First-principles data

Y2.167Dy0.833Co2Ge4 [#12], disordered solid solution | r2SCAN | mean absolute local spin moment on Co (atomic spheres, 4f moments excluded) 1.20 μB